With DFT (r2SCAN), we obtain for ZnPd₄Si (Pmc2₁) a shear modulus G of 46 GPa and a Young's modulus of elasticity of 126 GPa. With r²SCAN+U+rVV10, we obtain for europium(II) molybdate (I4₁/a) a magnetic moment of 1.2 μ_B/atom.